compound & system & theory & remark & k$_{H}$/k$_{D}$ for the reverse reaction at 125 °C & k$_{H}$/k$_{D}$ for the reverse reaction at 400 °C \\
\hline
Ge dangling bond bonded to two Si atoms and one Ge atom near the interface between SiO$_{2}$ and fully relaxed Si$_{0.5}$Ge$_{0.5}$(001) & 1.4 Å into the Si0.5Ge0.5 from interface 1, total charge +1, reaction: Ge-H + H on an anion → bare Ge + H2 & r2SCAN + harmonic transition-state theory & one path at one site in one model; only H's modes are counted; no tunnelling; the same calculation in HSE06 missed its lab check & 2.4 & 2.2 \\